Computed values

Task: estimate the r2SCAN meta-GGA result for melt-quenched amorphous (SiO2)0.714(Al2O3)0.099(CaO)0.187 (remark: a learned potential made the glass).
Answer: static dielectric constant 6.13

Q: What does HSE06 hybrid DFT give for melt-quenched amorphous (Al2O3)0.313(Y2O3)0.232(SiO2)0.456 (remark: a learned potential made the glass)?
A: The theoretical electronic gap counting tail states is 5.44 eV.

Task: estimate the r²SCAN with HSE06's shift result for amorphous As50P8Se42 (remark: a learned potential made the glass).
Answer: index of refraction (n) for 1550 nm light 3.161

Q: What does r²SCAN with HSE06's shift give for amorphous Ti76Bi24 oxide (remark: a learned potential made the glass)?
A: The theoretical Tauc bandgap Eg is 3.65 eV and the index of refraction (n) for 633 nm light is 2.435.